When Al at the Sn position (AlSn) in ordered Sn$_{0.5}$Ge$_{0.5}$N (Ima2, #46) (on 1 of 8 sublattice sites) is calculated with DFT-PBEsol (remark: doubtful), the net spin moment of the cell is 0.184 μB and the largest spin moment on one atom is 0.025 μB.
We ran WC on a (001)-oriented rock-salt ZnO surface (6.4 Å thick film) and found that its ionization potential is 5.16 eV. In the lab, ZnO (P63mc) shows an ionisation energy of 7.82 eV (photothreshold).
When ordered In$_{0.75}$Ga$_{0.25}$N (P$\bar{4}$3m, #215) is calculated with GFN1-xTB (tight binding), the transverse speed of sound in a polycrystal is 2.425 km/s and the elastic Debye temperature is 320.0 K.
We ran HSE06@PBE on a (0001)-oriented α-quartz GeO$_2$ surface (19.0 Å thick film) and found that its calculated band gap is 5.28 eV. Experiment gives bulk GeO2 (hexagonal, quartz type, P3121) a band gap of 6.6 eV.
We ran PBE+D3(BJ) on neutral Ga on the In site (GaIn) in ordered In$_{0.5}$Ga$_{0.5}$S (R3m, #160) (28-site supercell, all Δμ = 0 relative to the elemental phases) and found that its formation energy is -0.36 eV.
We ran AM05 on a neutral Li interstitial (Li$_{i}$) in InGaS$_3$ (R32, #155) (30-site supercell, all Δμ = 0 relative to the elemental phases) (remark: doubtful: it includes the strain energy of another functional's geometry) and found that its formation energy is -1.02 eV.
When the (100) surface of HfTiN (Pmn21) (6.3 Å film) is calculated with PBE+rVV10L (remark: doubtful: it includes the strain energy of another functional's geometry), the surface energy is 2.65 J/m2.
When ordered Sn$_{0.375}$Si$_{0.625}$ (I$\bar{4}$2m, #121) is calculated with rVV10 (remark: doubtful: it includes the strain energy of another functional's geometry), the formation energy is 0.47 eV/atom.